First-principles data

compound & space group & system & functional & remark & result & experiment \\
\hline
Sr2BiH & P4/nmm & - & r²SCAN+rVV10 & - & volume 34.5 A^3/atom & - \\
monoclinic Ca1 I8 In2 & C2/m, no. 12 & - & r²SCAN+rVV10 & - & magnetization M 0.00 μB/atom & - \\
hexagonal Mg2 N1 Sn1 & P6$_3$/mmc, no. 194 & (0001) slab & r2SCAN & on the Sn side of (0001), nearest to Sn & H$_2$ dissociation barrier starting from the gas-phase molecule at the r2SCAN level 0.99 eV; dissociative chemisorption energy of H$_2$ with fragments on neighbouring sites at the r²SCAN level 0.36 eV; r2SCAN saddle-point energy for H$_2$ dissociation 0.99 eV & - \\
tetragonal Al1 Ge1 Ni6 & P4/mmm, no. 123 & - & r2SCAN & - & magnetization M 0.16 μB/atom & - \\
cubic K4 O12 Sr1 U3 & Im$\bar{3}$m, no. 229 & (100) slab & r2SCAN & - & surface energy γ 0.71 J m⁻² & - \\
tetragonal Fe1 Li2 Pd3 & P4/mmm, no. 123 & - & r2SCAN & - & magnetization M 0.65 μB/atom & - \\
tetragonal Cd1 Co4 & I4/m, no. 87 & - & r2SCAN & - & bulk elastic modulus 152 GPa & - \\
Be8Cd8Sn16SbP31 & P1 & (1-10) surface & r2SCAN & - & surface energy γ 0.80 J m⁻² & - \\
orthorhombic lanthanum ferrite & Pnma, no. 62 & - & r²SCANh & - & maximum local magnetic moment 3.92 Bohr magnetons; J$_s$ 0.00 T; energy advantage of parallel spin alignment over the best alternative arrangement -247 meV per magnetic atom & ordered moment 4.4 μB (orthorhombic perovskite, for Fe, neutron diffraction), saturation magnetisation 0.008294 T (weak ferromagnetism of canted antiferromagnet) \\
monoclinic Ca4 O5 Zn1 & C2/m, no. 12 & - & HSE06 & - & theoretical minimum direct band gap 5.05 eV & - \\
trigonal Ge1 S2 Y3 & P$\bar{3}$m1, no. 164 & (10$\bar{1}$3) slab & r²SCAN+rVV10 & - & surface energy γ 1.02 J m⁻² & - \\
kesterite Ag2ZnGeS4 & I-4 & - & an optimally tuned hybrid with spin-orbit coupling & - & theoretical electronic band gap 2.49 eV & Ag2ZnGeS4 (tetragonal, I-42m): band gap 2.5 eV \\
orthorhombic Cr11 Si24 W1 & F222, no. 22 & - & r²SCANh & - & theoretical electronic band gap 1.08 eV & - \\
trigonal C1 Hf2 & P$\bar{3}$m1, no. 164 & $\mathrm{O_{i}}$ defect & r2SCAN & - & O binding energy (one added atom) 5.83 eV; effective volume of one added oxygen atom -2.6 Å^3; change in total magnetic moment of the cell on adding one O atom 0.00 Bohr magnetons & - \\
hexagonal Sc6 Te2 Zn1 & P$\bar{6}$2m, no. 189 & (10$\bar{1}$0) slab & RPBE & - & ΔE_H (RPBE) -1.06 eV & - \\
cubic Co1 Cu7 La8 O24 & Pm$\bar{3}$m, no. 221 & - & r²SCAN+U & - & magnetization M 0.00 μB/atom & - \\
LaNi4O(AsO3)(AsO4)2 & P1 & - & r2SCAN & - & maximum local magnetic moment 1.62 Bohr magnetons; J$_s$ 0.00 T; energy advantage of parallel spin alignment over the best alternative arrangement -20 meV per magnetic atom & - \\
tetragonal O6 Rh2 U1 & P4$_2$/mnm, no. 136 & - & r2SCAN & - & volume 11.8 A^3/atom & - \\
MgHf5N6 & C2/m & temperature: 1600 & PET-MAD & - & thermal expansion anisotropy (α$_{max}$ − α$_{min}$ along the cell axes) from 300 K to 1600 K in MD with a universal potential 0.3 ×10⁻⁶ K⁻¹ & - \\
monoclinic Cr3 Ni7 & C2/m, no. 12 & - & r2SCAN & - & volume 11.1 A^3/atom & - \\
Y3Zr2N4 & P-3m1 & - & r²SCAN+D4 & - & bulk elastic modulus 152 GPa & - \\
Ba3Ru2O7 & I4/mmm & (001) surface & r2SCAN & - & work function φ 1.63 eV & - \\
orthorhombic Ag1 C1 N3 O2 & Pbcm, no. 57 & - & HSE06 & - & theoretical minimum direct band gap 3.98 eV; theoretical band gap with SOC 3.94 eV & - \\
monoclinic Mo1 O2 Sc1 & P2/c, no. 13 & - & r²SCAN+rVV10 & - & magnetization M 0.00 μB/atom & - \\
cubic Cd31 Se32 W1 & Pm$\bar{3}$m, no. 221 & - & r2SCAN & - & modulus of elasticity in shear 33 GPa; Young's modulus 84 GPa & - \\
tetragonal Cr5 V4 & I4/mmm, no. 139 & (001) slab & RPBE & - & ΔE_C (RPBE) -0.41 eV; ΔE_O (RPBE) -2.44 eV; RPBE adsorption energy difference E$_{ads}$(C) − E$_{ads}$(O) 2.03 eV & - \\
tetragonal Bi1 O1 Se1 & I4/mmm, no. 139 & - & r²SCAN+rVV10 & - & elongation of the Wulff shape 1; flatness of the equilibrium crystal habit 1.13; area fraction of the dominant facet family in the Wulff shape 38 %; area-weighted mean surface energy from the Wulff construction 0.52 J m⁻²; formation energy of a 5 nm nanoparticle -0.800 eV/atom; ECS sphericity 0.95 & - \\
orthorhombic Ag2 Ge1 S1 Te2 & Cmc2$_1$, no. 36 & $\mathrm{Co_{i}}$ defect & the study of a defect (r²SCAN+rVV10, against HSE06's band edges) & - & formation energy of the defect with the Fermi level at mid-gap, under growth conditions that favour it 1.65 eV; interstitial formation energy at mid-gap (elemental reference) 0.87 eV & - \\
orthorhombic Al1 Cs1 O4 Si1 & Pnma, no. 62 & neutral $\mathrm{V_{O}}$ defect & r2SCAN & - & total magnetic moment change ΔM upon vacancy formation 0.00 Bohr magnetons & - \\
rhombohedral Al31 Co1 O48 & R3, no. 146 & - & r2SCAN & - & bulk elastic modulus 257 GPa & - \\
tetragonal Cu4 Se3 Tl1 & P4/mmm, no. 123 & (001) slab, another cut & r2SCAN & - & surface energy γ 0.35 J m⁻² & - \\
cubic ordered Cd$_{0.25}$Zn$_{0.75}$Se & P$\bar{4}$3m, no. 215 & - & HSE06 & - & enthalpy of formation -0.83 eV/atom & - \\